Calculations on butylsilane adsorbed on bare W(110) slab (cell footprint 1.13 nm²) with r2SCAN+rVV10 yield a molecular adsorption energy (negative if bound) of -3.58 eV.

Calculations on tricarbonyl(trimethylenemethane)ruthenium adsorbed on a full inhibitor layer of (dimethylamino)trimethylsilane (bound by SiMe3(NMe2) + H* → SiC3H9* + C2H7N; 2.7 per nm²) on a-MoO₃ surface (4.1 OH nm⁻²) representing the native oxide of molybdenum (cell footprint 1.46 nm²) with optB88-vdW//r2SCAN+rVV10 (remark: not checked against measurements; one patch of a glass that a learned potential made) yield a molecular adsorption energy (negative if bound) of -0.69 eV.

With optB88-vdW//r2SCAN+rVV10, we obtain for WF6 adsorbed on amorphous HfO2 with 6.7 OH per nm² (1.19 nm² cell) (remark: not checked against measurements; includes a rearrangement of the surface; one patch of a glass that a learned potential made) a molecular adsorption energy (negative if bound) of -2.18 eV.

With optB88-vdW//r2SCAN+rVV10, we obtain for tetrakis(dimethylamido)hafnium adsorbed on a full inhibitor layer of butanal (bound by butanal → C4H7O* + H*; 3.8 per nm²) on clean C54-TiSi₂(001) (cell footprint 1.57 nm²) (remark: not checked against measurements; the inhibitors move aside, over an unknown barrier; the slab has a lower form) a molecular adsorption energy (negative if bound) of -1.30 eV.

With rev-vdW-DF2//r2SCAN+rVV10, we obtain for RuO4 adsorbed on a full inhibitor layer of butanethiol (bound by BuSH → C4H9S* + ½ H2; 5.6 per nm²), less one molecule per cell, on clean TiN (100) facet (cell footprint 1.78 nm²) (remark: not checked against measurements; its electronic state is in doubt; the adsorbed precursor is ionized, so this holds only at about one per cell; the reference layer relaxed to a lower form) a molecular adsorption energy (negative if bound) of -0.68 eV.

With optB88-vdW//r2SCAN+rVV10, we obtain for dicarbonyl(methylcyclopentadienyl)(nitrosyl)molybdenum adsorbed on bare Cu(111) (0.88 nm² cell) (remark: not checked against measurements) a molecular adsorption energy (negative if bound) of -0.80 eV.

Calculations on bis(cyclopentadienyl)cobalt adsorbed on a full inhibitor layer of bis(dimethylamino)dimethylsilane (bound by SiMe2(NMe2)2 + H* → SiC4H12N* + C2H7N; 2.1 per nm²), less one molecule per cell, on a-SiO₂ (4.1 OH/nm²) (cell footprint 1.45 nm²) with optB88-vdW//r2SCAN+rVV10 (remark: not checked against measurements; one patch of a glass that a learned potential made; the reference layer relaxed to a lower form; the slab has a lower form) yield a molecular adsorption energy (negative if bound) of -0.94 eV.

Calculations on MoCl5 adsorbed on a full inhibitor layer of butyltrihydroxysilane (bound by Si(nBu)(OH)3 + OH* → SiC4H11O3* + H2O; 3.6 per nm²), less one molecule per cell, on amorphous Al2O3 with 7.2 OH per nm² (1.11 nm² cell) with r2SCAN+rVV10 (remark: not checked against measurements; includes a rearrangement of the surface; one patch of a glass that a learned potential made; the reference layer relaxed to a lower form; the slab has a lower form) yield a molecular adsorption energy (negative if bound) of -1.23 eV.

With HSE06-D3(BJ)//r2SCAN+rVV10, we obtain for HfCl4 adsorbed on a full inhibitor layer of benzoic acid (bound by PhCOOH + NH2* → C7H5O2* + NH3; 4.3 per nm²), less one molecule per cell, on amorphous Si₃N₄ surface with 4.3 NH₂ nm⁻² and 4.3 NH nm⁻² (cell footprint 1.16 nm²) (remark: not checked against measurements; one patch of a glass that a learned potential made; the slab has a lower form) a molecular adsorption energy (negative if bound) of -0.76 eV.

With optB88-vdW//r2SCAN+rVV10, we obtain for bis(cyclopentadienyl)ruthenium adsorbed on silicon (100) surface, 2×1 dimer reconstruction, with one hydrogen atom on each dimer atom (cell footprint 1.18 nm²) (remark: not checked against measurements) a molecular adsorption energy (negative if bound) of -0.69 eV.

Calculations on tetrakis(ethylmethylamido)hafnium adsorbed on a full inhibitor layer of bis(dimethylamino)dimethylsilane (bound by SiMe2(NMe2)2 → SiC6H17N2* + ½ H2; 1.9 per nm²) on bare Ru(0001) slab (cell footprint 1.57 nm²) with rev-vdW-DF2//r2SCAN+rVV10 (remark: not checked against measurements) yield a molecular adsorption energy (negative if bound) of -0.68 eV.

With optB88-vdW//r2SCAN+rVV10, we obtain for MoO2Cl2 adsorbed on a full inhibitor layer of C6H6 (bound by C6H6 → C6H5* + ½ H2; 2.6 per nm²), less one molecule per cell, on bare Mo(110) slab (cell footprint 1.54 nm²) (remark: not checked against measurements) a molecular adsorption energy (negative if bound) of -5.08 eV.

With rev-vdW-DF2//r2SCAN+rVV10, we obtain for H2 adsorbed on a full inhibitor layer of acetylacetone (enol) (bound by Hacac + OH* → C5H7O2* + H2O; 2.0 per nm²) on a-TiO₂ (4.1 OH/nm²) (cell footprint 1.46 nm²) (remark: r2SCAN+rVV10 missed its lab check on layers' densities and losses; one patch of a glass that a learned potential made) a molecular adsorption energy (negative if bound) of -0.12 eV.